| Crystal | Space group | Case | Theory | Result |
|---|---|---|---|---|
| Bi3LiNa5 | #40 | - | r²SCAN | volume 27.9 Å³/atom |
| Pd13Ga5 | C2/m | - | GGA-PBE | bulk modulus 153 GPa |
| CoCsMn2O6 | #12 | - | r2SCAN+U | density 4.43 g/cm³; energy above competing phases -81 meV/atom |
| Ag3O4V | #15 | - | r2SCAN+rVV10 | density 6.46 g/cm³; energy above competing phases -38 meV/atom; cohesive energy 4.50 eV/atom |
| NiPTi | #194 | spin polarisation off | r²SCAN | bulk modulus 181 GPa |
| BaGeLi2 | #59 | - | GGA-PBE | net moment 0.00 μB/atom |
| MnRhZn | #107 | - | r²SCAN | largest atomic moment 3.90 μB; magnetisation 0.00 T; size of the spin polarisation at Fermi level 0.0 %; lead of parallel spins over the best other order -7.5 meV per magnetic atom |
| Bi2Rb2S6Sn | #147 | - | r²SCAN | volume 29.5 Å³/atom |